First-principles data

With ωB97M-V/SMD//B3LYP-D4, we obtain for the aqueous cleavage of the Ga-As bond of Ga(OH)2(H2O)-AsH2 (a cluster model of GaAs) by H2SO4 (3 further explicit waters, etchant at 1 mol/L, its parts already together, a path on which the metal first binds the new group) (remark: this method missed its lab check; includes the metal's uptake of water; the metal may hold too few waters) a Gibbs energy of the product complex relative to the separated reactants (25 °C) of -54.0 kJ/mol.